{"compound": "ordered AlAs0.75P0.25", "space_group": "P-43m, no. 215", "method": "DFT-PBE", "remark": "doubtful: it includes the strain energy of another functional's geometry", "excess enthalpy over a mechanical mixture of F-43m AlAs and F-43m AlP [meV per atom]": 5.644}